DFT results

formula	symmetry	theory	E$_{form}$ [eV per atom]	experimental value
SnCuMg	F-43m, cubic	r²SCAN	-0.19	-
C$_{11}$H$_9$O$_{10}$	P-3, trigonal	r²SCAN	-0.74	-
YThAu2	Amm2	r²SCAN	-0.83	-
baddeleyite-type NbON	P21/c	r²SCAN	-1.99	-
scandium orthoaluminate	R3c, rhombohedral	r²SCAN	-3.53	-
TlHg$_4$Pd$_3$Cs$_2$	R-3m, rhombohedral	r²SCAN	-0.29	-
Mg$_2$KCsCl$_6$	P-6m2, hexagonal	r2SCAN+rVV10	-2.30	-
Ir$_2$ZnSe$_4$	Fd-3m, cubic	PBEsol	-0.36	-
TlCa$_3$N	Pm-3m, cubic	r2SCAN+rVV10	-0.79	-
CuLa$_2$Si$_2$	Cmcm, orthorhombic	PBEsol	-0.67	-
B1 yttrium mononitride	-	PBE	-1.70	formation enthalpy = -71.5 kcal/mol (fcc, 298 K)
α-hafnium metal	-	r²SCAN	0.00	-